Simulation summary

KTl3In4Te8 (P422) by the study of doping limits (r²SCAN+rVV10, against HSE06's band edges) => p-type doping limit above the VBM 0.00 eV, E_CBM − E_pin for n-type doping -0.18 eV
monoclinic Sr5Rh16O32 (P2/m) by DFT-r2SCAN => bulk modulus B 103 GPa
triclinic Cu6Ga6Te5Se7 (P1) by HSE06 with spin-orbit coupling => ΔEg (smallest vertical gap minus band gap, HSE06 with SOC) 0.00 eV, HSE06 band gap reduction due to spin-orbit coupling 0.13 eV
monoclinic Fe5CoAl6 (P2/m) by DFT-r2SCAN => shear modulus 76 GPa, modulus of elasticity 187 GPa
hexagonal HgCd3 (P63/mmc) by r²SCAN+rVV10 => density 10.33 g/cc, formation energy ΔEcp relative to the most competing phases 4 meV atom⁻¹, cohesive energy 1.19 eV/atom, density of states at the Fermi energy 0.28 per eV per atom
zinc-blende GaAs (F-43m) by r²SCAN with spin-orbit coupling => spin-orbit split-off energy ΔSO (r2SCAN) 0.326 eV, r2SCAN spin splitting at the valence band maximum 0.000 meV, conduction-band-edge spin splitting calculated with r²SCAN 0.000 meV, linear spin-splitting coefficient at the conduction band minimum (r2SCAN) 0.00 eV Å, proportion of Rashba-type spin texture at the CB edge calculated with r²SCAN 0.00 %
Er2AgO4 (Cmce) by DFT-r2SCAN => formation enthalpy -2.86 eV/atom
tetragonal SnSi9 (I-4) by DFT-HSE06 => theoretical smallest direct gap 1.74 eV, theoretical band gap including spin-orbit coupling 1.07 eV
tetragonal LiNi2H3 (I4/mmm) by DFT-r2SCAN => average volume per atom 6.3 Å³/atom
hexagonal LaY2In3O9 (P63) by DFT-HSE06 => average volume per atom 14.4 Å³/atom
monoclinic Gd2CrO6 (C2/c) by DFT-r2SCAN => density 6.43 g/cc, formation energy ΔEcp relative to the most competing phases 28 meV atom⁻¹, cohesive energy 6.11 eV/atom
monoclinic CeTh2C6 (C2/c) by DFT-r2SCAN => shear modulus 47 GPa, modulus of elasticity 122 GPa
monoclinic Cu3Si2AsSe4 (Cm) by DFT-HSE06 => magnetization M 0.00 μB per atom
Mg2SeS (R-3m) by DFT-r2SCAN => theoretical bandgap energy 2.63 eV
Fe7Pd3 (C2/m) by DFT-r2SCAN => formation enthalpy -0.05 eV/atom
orthorhombic ZnAlSbTe (Pmn21) by r²SCAN+rVV10 => shear modulus 28 GPa, modulus of elasticity 72 GPa
cubic La2Pt2O7 (Fd-3m), ion: O, by: vacancy, directions: 1 by a search for hops corrected in HSE06 (with a learned potential, which alone relaxed some or all structures) (remark: here with no correction for the supercell's size) => O vacancy migration barrier along the lowest-energy path (HSE06) 1.24 eV
monoclinic InGa3Te4 (Pm) by DFT-HSE06 => theoretical smallest direct gap 1.60 eV, theoretical band gap including spin-orbit coupling 1.52 eV
orthorhombic Mn3Al4 (Immm) by DFT-r2SCAN => charge-current spin polarization Pj (majority spin positive) 0.00 %, smallest principal plasma frequency 2.19 eV, maximum plasma frequency over all directions 3.89 eV, resistivity–mean free path product 18.1 10⁻¹⁶ Ω m², ρ × λ (best axis) 12.3 10⁻¹⁶ Ω m², product of bulk resistivity and mean free path along the least favourable axis 33.4 10⁻¹⁶ Ω m²
orthorhombic Cs2GeCl4 (P21212) by r²SCAN+rVV10 => self-trapping energy EST of a hole 1.05 eV, depth of the hole polaron level 2.50 eV
monoclinic CuInTeS (Cc) by r²SCAN+rVV10 => formation enthalpy -0.46 eV/atom
CsNaSiAs2 (Fddd) by DFT-r2SCAN => density 3.69 g/cc, formation energy ΔEcp relative to the most competing phases -15 meV atom⁻¹, cohesive energy 2.99 eV/atom
trigonal Cs6Li6Sc47In37Te96 (P-3m1), no spin by r²SCAN+rVV10 => formation enthalpy -1.06 eV/atom
rhombohedral Li8Zn2As2Se3 (R-3m), (01-18) surface plane by r²SCAN+rVV10 => surface energy γ 0.58 J m-2